Relaxed structures from a DFT study of the etch step CHF3(g) → CHF2 (on 1 S) + F (on 1 Zn) (CHF3 breaking its C-F bond) on bare zinc-blende ZnS(110)

They can include metastable forms and reference structures, such as a clean host or a free molecule. Learned potentials proposed many of the starting structures, and made any amorphous part.

A slab (CF3HS30Zn30), relaxed in r2SCAN+rVV10 with the first 24 atoms held:
65
Lattice="11.3905 0 0 0 10.7391 0 0 0 25" pbc="T T F"
S 1.898 3.935 6
S 5.695 3.935 6.001
S 9.492 3.935 6
S 1.898 9.304 6
S 5.695 9.304 6.001
S 9.492 9.304 6
Zn 0 5.002 6.551
Zn 3.797 5.002 6.551
Zn 7.594 5.002 6.551
Zn 0 10.372 6.551
Zn 3.797 10.372 6.551
Zn 7.594 10.372 6.551
S 0 1.351 8.039
S 3.797 1.351 8.039
S 7.594 1.351 8.039
Zn 1.899 2.705 7.959
Zn 5.695 2.704 7.959
Zn 9.492 2.705 7.959
S 0 6.721 8.039
S 3.797 6.72 8.039
S 7.594 6.72 8.039
Zn 1.899 8.074 7.959
Zn 5.695 8.073 7.959
Zn 9.492 8.074 7.959
Zn 0 0.002 9.937
Zn 3.797 0 9.938
Zn 7.593 0.003 9.935
S 1.898 4 9.933
S 5.696 3.996 9.937
S 9.491 3.998 9.935
Zn 3.799 5.359 9.924
Zn 7.593 5.364 9.931
Zn 11.388 5.362 9.926
S 1.897 9.378 9.926
S 5.697 9.378 9.928
S 9.491 9.378 9.931
S 0.002 1.347 11.84
S 3.795 1.339 11.836
S 7.592 1.35 11.836
S 3.802 6.731 11.8
S 7.594 6.722 11.82
S 11.387 6.725 11.809
Zn 1.905 2.693 11.902
Zn 5.687 2.695 11.914
Zn 9.493 2.699 11.91
Zn 1.9 8.076 11.892
Zn 5.698 8.085 11.901
Zn 9.49 8.079 11.903
Zn 3.809 5.027 13.284
Zn 7.594 5.009 13.309
Zn 11.374 5.019 13.299
Zn 0.009 10.362 13.327
Zn 7.59 10.365 13.319
Zn 3.79 10.399 13.388
S 1.901 3.972 13.84
S 5.69 3.948 13.866
S 9.491 3.939 13.867
S 1.896 9.272 13.855
S 5.697 9.292 13.862
S 9.493 9.301 13.865
F 3.886 1.187 15.318
F 1.812 1.186 15.984
C 3.019 1.686 16.246
H 3.018 2.774 16.188
F 3.417 1.248 17.437

A slab (CF3HS30Zn30), relaxed in r2SCAN+rVV10 with the first 24 atoms held:
65
Lattice="11.3905 0 0 0 10.7391 0 0 0 25" pbc="T T F"
S 1.898 3.935 6
S 5.695 3.935 6.001
S 9.492 3.935 6
S 1.898 9.304 6
S 5.695 9.304 6.001
S 9.492 9.304 6
Zn 0 5.002 6.551
Zn 3.797 5.002 6.551
Zn 7.594 5.002 6.551
Zn 0 10.372 6.551
Zn 3.797 10.372 6.551
Zn 7.594 10.372 6.551
S 0 1.351 8.039
S 3.797 1.351 8.039
S 7.594 1.351 8.039
Zn 1.899 2.705 7.959
Zn 5.695 2.704 7.959
Zn 9.492 2.705 7.959
S 0 6.721 8.039
S 3.797 6.72 8.039
S 7.594 6.72 8.039
Zn 1.899 8.074 7.959
Zn 5.695 8.073 7.959
Zn 9.492 8.074 7.959
Zn 3.797 0.002 9.936
Zn 7.594 0.004 9.938
Zn 11.389 0.002 9.934
S 1.895 3.997 9.935
S 5.696 4 9.934
S 9.496 3.997 9.935
Zn 0 5.369 9.934
Zn 3.792 5.356 9.923
Zn 7.598 5.357 9.924
S 1.897 9.379 9.931
S 5.695 9.378 9.924
S 9.492 9.378 9.933
S 0 1.349 11.833
S 3.803 1.348 11.833
S 7.587 1.349 11.84
S 0.001 6.727 11.825
S 3.783 6.722 11.804
S 7.606 6.72 11.807
Zn 1.902 2.699 11.911
Zn 5.694 2.711 11.919
Zn 9.489 2.698 11.911
Zn 5.694 8.046 11.864
Zn 1.898 8.088 11.906
Zn 9.494 8.082 11.907
Zn 0.001 5.005 13.306
Zn 3.787 5.018 13.298
Zn 7.6 5.014 13.303
Zn 0.003 10.371 13.323
Zn 3.813 10.386 13.344
Zn 7.582 10.372 13.335
S 5.696 9.245 13.83
S 1.899 3.941 13.864
S 9.492 3.942 13.863
S 5.692 3.976 13.856
S 1.906 9.31 13.871
S 9.49 9.307 13.872
F 4.443 1.203 15.37
F 6.623 1.217 15.514
C 5.49 1.005 16.205
H 5.469 10.729 16.598
F 5.416 1.912 17.173

A slab (CF3HS30Zn30), relaxed in r2SCAN+rVV10 with the first 24 atoms held:
65
Lattice="11.3905 0 0 0 10.7391 0 0 0 25" pbc="T T F"
S 1.898 3.935 6
S 5.695 3.935 6.001
S 9.492 3.935 6
S 1.898 9.304 6
S 5.695 9.304 6.001
S 9.492 9.304 6
Zn 0 5.002 6.551
Zn 3.797 5.002 6.551
Zn 7.594 5.002 6.551
Zn 0 10.372 6.551
Zn 3.797 10.372 6.551
Zn 7.594 10.372 6.551
S 0 1.351 8.039
S 3.797 1.351 8.039
S 7.594 1.351 8.039
Zn 1.899 2.705 7.959
Zn 5.695 2.704 7.959
Zn 9.492 2.705 7.959
S 0 6.721 8.039
S 3.797 6.72 8.039
S 7.594 6.72 8.039
Zn 1.899 8.074 7.959
Zn 5.695 8.073 7.959
Zn 9.492 8.074 7.959
Zn 3.796 -0.001 9.933
Zn 7.594 0 9.933
S 1.897 4.002 9.93
S 5.695 4.003 9.933
S 9.492 4.004 9.931
Zn 0.001 5.368 9.932
Zn 3.795 5.365 9.934
Zn 7.593 5.365 9.93
S 1.899 9.372 9.934
S 5.696 9.375 9.929
S 9.491 9.372 9.933
Zn 0.001 10.735 9.93
S 0.001 1.349 11.821
S 3.799 1.353 11.827
S 7.59 1.357 11.824
S 0.002 6.719 11.828
S 3.794 6.714 11.823
S 7.593 6.721 11.824
Zn 1.901 2.708 11.905
Zn 5.689 2.716 11.913
Zn 9.496 2.701 11.901
Zn 1.903 8.071 11.907
Zn 5.687 8.066 11.888
Zn 9.495 8.071 11.903
Zn 0.007 4.997 13.313
Zn 7.602 4.989 13.295
Zn 3.783 10.375 13.312
Zn 7.602 10.377 13.304
Zn 11.389 10.374 13.309
Zn 3.786 5.051 13.388
S 5.696 9.312 13.844
S 1.896 3.922 13.862
S 5.698 3.948 13.87
S 9.496 3.931 13.86
S 1.892 9.304 13.866
S 9.491 9.303 13.863
F 3.693 6.561 15.287
H 5.615 7.038 15.65
C 4.686 6.848 16.186
F 4.295 7.915 16.872
F 4.787 5.809 17.011
